Simulation summary

NaSrCoH₆ (F4̄3m); DFT-r2SCAN; volume 10.5 Å³ per atom
Zr₂Zn (I4/mmm); r2SCAN+rVV10; volume 20.2 Å³ per atom
CaSnH (P4/nmm); DFT-r2SCAN; energy of formation -0.60 eV per atom
SrSbF (P4/nmm); r2SCAN+rVV10; density 5.06 g/cm³; energy above competing phases 81 meV/atom; states at Fermi level 0.21 per eV per atom
MgGa₂ (P6₃/mmc); DFT-r2SCAN; net moment 0.00 μB per atom
zircon-type ZrSiO₄; DFT-r2SCAN; density 4.63 g/cm³; energy above competing phases -40 meV/atom; cohesive energy 7.04 eV/atom [lab value: density = 4.56 g/cm³ (zircon)]
SnAs2Te3I2 (R-3m); r2SCAN+rVV10 with independent particles and HSE06's gap, at long wavelengths; long-wave birefringence by independent particles 0.762; long-wave refractive index by independent particles 4.93
Ho₂CuSb₄ (Amm2); r2SCAN+rVV10; spin polarisation of the current, negative for the minority spin 0.0 %; root-mean-square Fermi velocity 5.81 10⁵ m/s; lowest plasma frequency of any direction 3.05 eV; resistivity times mean free path 19.5 10⁻¹⁶ Ω m²; resistivity times mean free path, along the best axis 16.0 10⁻¹⁶ Ω m²; resistivity times mean free path, along the worst axis 27.3 10⁻¹⁶ Ω m²